Formula & Symmetry & System & Theory & Remark & Theoretical E_gap [eV] \\
\hline
tetragonal Li2AgNbO4 & I-42m & - & HSE06 hybrid DFT & - & 3.68 \\
monoclinic BaSeO3 & P2_1/c & - & DFT (PBE) & - & 4.16 \\
tetragonal PbHfO4 & I4_1/a & - & HSE06+D3 & - & 3.19 \\
orthorhombic CoWCl5 & Cmme & - & r2SCAN+U+rVV10 & - & 3.08 \\
rhombohedral Pt2CuZn & R-3m & spin-restricted & r2SCAN meta-GGA & - & 0.00 \\
triclinic CsTlSn2Se6 & P1 & - & HSEsol & - & 1.97 \\
monoclinic RbCr2RuO8 & C2/m & - & r2SCAN meta-GGA & - & 0.35 \\
hexagonal ordered RbMo3Se1.5S1.5 & P-6 & - & r2SCAN+rVV10 & - & 0.00 \\
orthorhombic CaYRh & Pnma & - & r2SCAN meta-GGA & - & 0.00 \\
rhombohedral TiMnFe4Si2 & R-3m & - & DFT (PBE) & - & 0.00 \\
SrCa2(O2)3 & P63/mmc & - & DD-r2SCANH with spin-orbit coupling & - & 7.03 \\
tetragonal Sr2ScO3I & P4/nmm & - & HSE06 hybrid DFT & - & 4.98 \\
tetragonal K2PdF4 & P4/mmm & - & HSE06 hybrid DFT & - & 3.47 \\
orthorhombic LaScS3 & Pnma & - & r2SCANh & - & 1.05 \\
monoclinic AgSO3F & P2_1 & - & HSE06 hybrid DFT & - & 4.50 \\
rhombohedral CsTlBa2I6 & R3 & - & DFT (PBE) & - & 3.73 \\
triclinic Na2Pd(SeO4)2 & P-1 & - & HSE06 hybrid DFT & - & 3.78 \\
tetragonal CsCl2 & I4/mmm & - & r2SCAN+rVV10 & - & 2.55 \\
tetragonal SmAu2Ge2 & I4/mmm & - & r2SCAN meta-GGA & 4f levels left out & 0.00 \\
tetragonal CrHfF6 & I4/mmm & - & HSE06 hybrid DFT & - & 3.89 \\
trigonal LuCuP2Se6 & P31c & - & HSE06 hybrid DFT & - & 2.48 \\
Rb2K4O3 & C2/m & - & HSE06 hybrid DFT & - & 2.89 \\
hexagonal KBe2H5 & P6mm & - & HSE06 hybrid DFT & - & 4.56 \\
tetragonal K2AlH5 & P4/mmm & - & HSE06 hybrid DFT & - & 3.28 \\